Calculated properties

compound	space group	case	functional	remark	result
non-crystalline In–Ga–Zn oxide with [In]:[Ga]:[Zn] = 10:1:1	-	Ga atom (with a share of the trapped electrons; neighbours O at 1.84, 1.86 and 1.94 Å; nearest metal In at 2.76 Å; 1.69 Å from the defect) at an O vacancy (charge 0; the missing O was bonded to 2 In, 1 Ga and 1 Zn; nearest metals In at 1.4 Å, Ga at 1.7 Å, In at 2.5 Å, Zn at 2.6 Å and In at 3.5 Å)	r2SCAN ΔSCF	not checked against measurements; a learned potential made the glass	core-level Ga 2p binding-energy shift (relative to its element's mean in the defect-free film) -0.61 eV
zinc-blende GaP	F-43m	Ru on Ga's site, charge +1, atom: Ga with 4 P at 2.35 to 2.41 Å, 3.8 Å from the defect	HSE06 ΔSCF on r2SCAN geometries	such values missed their lab check, which had only other elements; one k-point can split like atoms by about 0.3 eV	core-level Ga 2p binding-energy shift (relative to the perfect crystal) 0.24 eV
amorphous GaZnO_x (Ga/Zn = 2/1)	-	Ga atom (with a share of the trapped electrons; neighbours O at 1.84, 1.92 and 1.99 Å; nearest metal Ga at 2.52 Å; 3.95 Å from the defect) at interstitial H (charge -1; as a hydroxyl; nearest metals Ga at 2.4 Å, Ga at 2.5 Å, Ga at 2.6 Å, Ga at 2.8 Å and Zn at 3.0 Å)	HSE06 ΔSCF on r2SCAN geometries	not checked against measurements; a learned potential made the glass; metals trap two of the electrons; includes a lasting rearrangement of the glass; without the cell's charged background, about 0.2 eV higher per unit of positive charge	core-level Ga 2p binding-energy shift (relative to its element's mean in the defect-free film) -0.31 eV
non-crystalline In–Ga–Zn oxide with [In]:[Ga]:[Zn] = 5:1:3	-	Ga atom (with a share of the trapped electrons; neighbours O at 1.87, 1.88 and 1.93 Å; nearest metal Zn at 2.46 Å; 1.42 Å from the defect) at an O vacancy (charge 0; the missing O was bonded to 1 In, 1 Ga and 1 Zn; nearest metals Ga at 1.4 Å, Zn at 1.6 Å, In at 2.1 Å, Zn at 3.3 Å and Zn at 3.4 Å)	HSE06 ΔSCF on r2SCAN geometries	not checked against measurements; a learned potential made the glass	core-level Ga 2p binding-energy shift (relative to its element's mean in the defect-free film) -0.67 eV
amorphous In-Ga-Zn oxide (In:Ga:Zn = 1:2:1)	-	Ga atom (with a share of the trapped electrons; neighbours O at 1.95, 2.01 and 2.14 Å; nearest metal Zn at 2.51 Å; 1.68 Å from the defect) at an O vacancy (charge 0; the missing O was bonded to 1 In, 1 Ga and 1 Zn; nearest metals Ga at 1.7 Å, Zn at 1.7 Å, In at 2.9 Å, Ga at 3.1 Å and Ga at 3.2 Å)	HSE06 ΔSCF on r2SCAN geometries	not checked against measurements; a learned potential made the glass; includes a lasting rearrangement of the glass	core-level Ga 2p binding-energy shift (relative to its element's mean in the defect-free film) -0.12 eV
amorphous In-Ga-Zn oxide (In:Ga:Zn = 2:1:1)	-	Ga atom (with a share of the trapped electrons; neighbours O at 1.84, 1.96 and 2.04 Å; nearest metal In at 2.66 Å; 1.62 Å from the defect) at an O vacancy with one H 3.4 Å away (charge -1; as H on metal; the missing O was bonded to 3 In and 1 Zn; the metals nearest to the vacant site are Ga at 1.6 Å, In at 1.7 Å, In at 2.4 Å, Zn at 3.0 Å and In at 3.6 Å)	LAK ΔSCF on r2SCAN geometries	not checked against measurements; a learned potential made the glass; metals trap two of the electrons, and in HSE06 such forms are almost never as stable as charge +1; without the cell's charged background, about 0.2 eV higher per unit of positive charge	core-level Ga 2p binding-energy shift (relative to its element's mean in the defect-free film) -0.34 eV
HfZrO4	Pc, #7	Al–Ga complex (AlHf–GaHf), polar orthorhombic phase, Hf and Zr in alternate (001) planes, charge -2, atom: Ga with 6 O at 1.94 to 2.28 Å, part of the defect	PBEsol ΔSCF on r2SCAN geometries	such values missed their lab check, which had only other elements	core-level Ga 2p binding-energy shift (relative to Ga on Hf's site at charge -1) -0.16 eV
all-amorphous Al2O3-on-InGaZnO4 stack	-	Ga atom (bonded to 3 O at 1.88 to 2.10 Å and 1 Zn at 2.46 Å; 1.4 Å from the defect's centre; 2.7 Å into the amorphous InGaZnO4 from the interface) at an O vacancy (charge 0; 3.9 Å into the amorphous InGaZnO4 from the interface) in a stack	HSE06 ΔSCF	atoms' shifts narrowly missed their lab check; one small model of the interface; includes a wider rearrangement of the stack	core-level Ga 2p binding-energy shift (relative to the mean line inside the amorphous InGaZnO4 without the defect) -1.20 eV
amorphous GaZnO_x (Ga/Zn = 5/1)	-	Ga atom (with a share of the trapped electrons; neighbours O at 1.85, 1.91 and 1.97 Å; nearest metal Zn at 2.51 Å; 4.21 Å from the defect) at interstitial H (charge -1; as a hydroxyl; nearest metals Ga at 2.4 Å, Ga at 2.6 Å, Zn at 2.6 Å, Ga at 2.7 Å and Zn at 2.9 Å)	r2SCAN ΔSCF	not checked against measurements; a learned potential made the glass; metals trap two of the electrons; includes a lasting rearrangement of the glass; without the cell's charged background, about 0.2 eV higher per unit of positive charge	core-level Ga 2p binding-energy shift (relative to its element's mean in the defect-free film) -0.22 eV
amorphous In-Ga oxide (In:Ga = 1:5)	-	Ga atom (with a share of the trapped electrons; neighbours O at 1.89, 1.95 and 1.97 Å; nearest metal Ga at 2.52 Å; 1.97 Å from the defect) at an O vacancy holding one H (charge -1; as H on metal; the missing O was bonded to 1 In and 2 Ga; nearest metals Ga at 1.3 Å, Ga at 2.0 Å, In at 2.2 Å, Ga at 3.5 Å and Ga at 3.6 Å)	r2SCAN ΔSCF	not checked against measurements; a learned potential made the glass; metals trap two of the electrons, and in HSE06 such forms are almost never as stable as charge +1; without the cell's charged background, about 0.2 eV higher per unit of positive charge	core-level Ga 2p binding-energy shift (relative to its element's mean in the defect-free film) -1.17 eV
amorphous InGaO_x (In/Ga = 2/1)	-	Ga atom (neighbours O at 1.84, 1.88, 1.98 and 2.04 Å; H at 1.77 Å; nearest metal In at 3.30 Å; 1.77 Å from the defect) at an O vacancy holding one H (charge +1; as H on metal; the missing O was bonded to 1 In and 2 Ga; nearest metals Ga at 1.8 Å, Ga at 2.0 Å, In at 2.6 Å, In at 3.3 Å and In at 3.3 Å)	r2SCAN ΔSCF	not checked against measurements; a learned potential made the glass; without the cell's charged background, about 0.2 eV higher per unit of positive charge	core-level Ga 2p binding-energy shift (relative to its element's mean in the defect-free film) 0.32 eV
glassy Ga2O3	-	Ga atom (with a share of the trapped electrons; neighbours O at 1.93, 1.94 and 2.18 Å; nearest metal Ga at 2.45 Å; 2.33 Å from the defect) at an O vacancy (charge 0; the missing O was bonded to 3 Ga; nearest metals Ga at 2.1 Å, Ga at 2.1 Å, Ga at 2.3 Å, Ga at 3.0 Å and Ga at 3.2 Å)	HSE06 ΔSCF on r2SCAN geometries	not checked against measurements; a learned potential made the glass	core-level Ga 2p binding-energy shift (relative to its element's mean in the defect-free film) -0.01 eV
amorphous InGaO_x (In/Ga = 1/1)	-	Ga atom (neighbours O at 1.83, 1.83, 1.85 and 1.85 Å; nearest metal Ga at 3.09 Å), defect-free quenched configuration #5	r2SCAN ΔSCF	not checked against measurements; a learned potential made the glass	core-level Ga 2p binding-energy shift (relative to its element's mean in the defect-free film) -0.05 eV
amorphous GaZnO_x (Ga/Zn = 1/5)	-	Ga atom (with a share of the trapped electrons; neighbours O at 1.85, 1.93 and 1.96 Å; nearest metal Ga at 2.58 Å; 1.58 Å from the defect) at an O vacancy holding one H (charge -1; as H on metal; the missing O was bonded to 2 Ga and 1 Zn; nearest metals Ga at 1.4 Å, Ga at 1.6 Å, Zn at 1.7 Å, Zn at 3.2 Å and Zn at 3.3 Å)	LAK ΔSCF on r2SCAN geometries	not checked against measurements; a learned potential made the glass; it may ionize in a larger cell; metals trap two of the electrons, and in HSE06 such forms are almost never as stable as charge +1; without the cell's charged background, about 0.2 eV higher per unit of positive charge	core-level Ga 2p binding-energy shift (relative to its element's mean in the defect-free film) -0.60 eV
amorphous In-Ga-Zn oxide (In:Ga:Zn = 2:3:1)	-	Ga atom (with a share of the trapped electrons; neighbours O at 1.85, 1.95 and 2.01 Å; nearest metal In at 2.55 Å; 2.34 Å from the defect) at an O vacancy holding one H (charge -1; as H on metal; the missing O was bonded to 2 In, 1 Ga and 1 Zn; nearest metals In at 1.7 Å, Zn at 2.2 Å, Ga at 2.3 Å, In at 3.1 Å and Ga at 3.4 Å)	LAK ΔSCF on r2SCAN geometries	not checked against measurements; a learned potential made the glass; it may ionize in a larger cell; metals trap two of the electrons, and in HSE06 such forms are almost never as stable as charge +1; without the cell's charged background, about 0.2 eV higher per unit of positive charge	core-level Ga 2p binding-energy shift (relative to its element's mean in the defect-free film) -0.94 eV
non-crystalline In–Ga–Zn oxide with [In]:[Ga]:[Zn] = 1:3:6	-	Ga atom (neighbours O at 1.80, 1.80 and 1.81 Å; H at 1.67 Å; nearest metal Ga at 3.05 Å; 1.67 Å from the defect) at an O vacancy holding two H (charge 0; as two H on metals; the missing O was bonded to 2 Ga and 1 Zn; nearest metals Ga at 1.8 Å, Ga at 1.9 Å, Zn at 2.5 Å, Ga at 2.6 Å and Zn at 3.2 Å)	r2SCAN ΔSCF	not checked against measurements; a learned potential made the glass	core-level Ga 2p binding-energy shift (relative to its element's mean in the defect-free film) 0.12 eV
amorphous InGaO_x (In/Ga = 1/2)	-	Ga atom (neighbours O at 1.80, 1.92 and 1.93 Å; H at 1.53 Å; nearest metal Ga at 2.89 Å; 1.53 Å from the defect) at an O vacancy holding two H (charge +2; as one H on metal and a hydroxyl; the missing O was bonded to 2 In and 1 Ga; nearest metals Ga at 1.9 Å, In at 2.3 Å, In at 2.4 Å, In at 3.4 Å and Ga at 3.5 Å)	LAK ΔSCF on r2SCAN geometries	not checked against measurements; a learned potential made the glass; includes a lasting rearrangement of the glass; without the cell's charged background, about 0.2 eV higher per unit of positive charge	core-level Ga 2p binding-energy shift (relative to its element's mean in the defect-free film) -0.04 eV
Al2O3 on (0001) GaN	-	Ga atom (bonded to 1 O at 1.91 Å, 2 N at 1.92 to 1.93 Å and 1 F at 1.95 Å; bonded to the added F; 0.6 Å into the GaN from the interface at the Ga face (0001) of GaN) at an N vacancy with added F (charge 0; 0.4 Å into the GaN from the interface at the Ga face (0001) of GaN) in a stack	PBEsol ΔSCF on HSE06 geometries	atoms' shifts narrowly missed their lab check; one small model of the interface; the glass has partly ordered	core-level Ga 2p binding-energy shift (relative to the same atom without the defect) 0.59 eV; initial-state part of the Ga 2p shift (relative to the same atom without the defect) 0.53 eV; final-state (screening) part of the Ga 2p shift (relative to the same atom without the defect) 0.06 eV
non-crystalline In–Ga–Zn oxide with [In]:[Ga]:[Zn] = 2:1:3	-	Ga atom (neighbours O at 1.87, 1.93, 1.95, 1.96 and 1.98 Å; nearest metal Zn at 2.87 Å), defect-free quenched configuration #3	HSE06 ΔSCF on r2SCAN geometries	not checked against measurements; a learned potential made the glass	core-level Ga 2p binding-energy shift (relative to its element's mean in the defect-free film) -0.23 eV
non-crystalline In–Ga–Zn oxide with [In]:[Ga]:[Zn] = 1:1:2	-	Ga atom (neighbours O at 1.87, 1.94, 1.95, 1.96 and 2.06 Å; nearest metal Ga at 2.77 Å), defect-free quenched configuration #8	LAK ΔSCF on r2SCAN geometries	not checked against measurements; a learned potential made the glass	core-level Ga 2p binding-energy shift (relative to its element's mean in the defect-free film) 0.01 eV
non-crystalline In–Ga–Zn oxide with [In]:[Ga]:[Zn] = 1:4:1	-	Ga atom (neighbours O at 1.81, 1.85, 1.90 and 2.02 Å; nearest metal Ga at 3.15 Å; 1.64 Å from the defect) at an O vacancy (charge +2; the missing O was bonded to 3 Ga; nearest metals Ga at 1.6 Å, Ga at 2.3 Å, Ga at 3.0 Å, Ga at 3.2 Å and Ga at 3.3 Å)	r2SCAN ΔSCF	not checked against measurements; a learned potential made the glass; includes a lasting rearrangement of the glass; without the cell's charged background, about 0.2 eV higher per unit of positive charge	core-level Ga 2p binding-energy shift (relative to its element's mean in the defect-free film) 0.35 eV
amorphous In-Ga-Zn oxide (In:Ga:Zn = 3:2:1)	-	Ga atom (neighbours O at 1.87, 1.89, 1.92, 1.94 and 2.02 Å; nearest metal Ga at 3.05 Å; 2.59 Å from the defect) at interstitial H (charge +1; as a hydroxyl; nearest metals Ga at 2.4 Å, Ga at 2.6 Å, Ga at 2.6 Å, In at 2.6 Å and In at 2.9 Å)	r2SCAN ΔSCF	not checked against measurements; a learned potential made the glass; without the cell's charged background, about 0.2 eV higher per unit of positive charge	core-level Ga 2p binding-energy shift (relative to its element's mean in the defect-free film) 0.33 eV
SiO2/GaN stack with interfaces on the polar GaN faces	-	Ga atom (bonded to 3 N at 1.96 to 2.00 Å; 0.0 Å from the defect's centre; 0.7 Å into the GaN from the interface at the Ga face (0001) of GaN) at a Ga dangling bond (backed by three N) (charge 0; spin moment 1 μB; 0.7 Å into the GaN from the interface at the Ga face (0001) of GaN) in a stack	r2SCAN ΔSCF on HSE06 geometries	atoms' shifts narrowly missed their lab check; one small model of the interface; the mean of any spin-split line	core-level Ga 2p binding-energy shift (relative to the mean line inside the GaN without the defect) -0.47 eV
Al2O3 on cation-terminated In0.5Ga0.5As(001)	-	Ga atom (bonded to 1 F at 1.79 Å, 1 O at 1.89 Å and 2 As at 2.45 to 2.54 Å; bonded to the added F; 0.6 Å into the In0.5Ga0.5As from the interface) at a Ga dangling bond (backed by two As and one O) with added F (charge 0; 0.1 Å into the In0.5Ga0.5As from the interface) in a stack	PBEsol ΔSCF on HSE06 geometries	atoms' shifts narrowly missed their lab check; one small model of the interface; the alloy is an ordered stand-in	core-level Ga 2p binding-energy shift (relative to the mean line inside the In0.5Ga0.5As without the defect) 0.16 eV; initial-state part of the Ga 2p shift (relative to the mean line inside the In0.5Ga0.5As without the defect) -0.54 eV; final-state (screening) part of the Ga 2p shift (relative to the mean line inside the In0.5Ga0.5As without the defect) 0.70 eV